| formula | symmetry | method | excess volume of the spin-polarised over the non-spin-polarised state [%] | magnetic deformation parameter (Σ_M) [%] |
|---|---|---|---|---|
| TiFeSb (titanium iron antimonide) | F-43m | r2SCAN+rVV10 | 5.12 | 0.98 |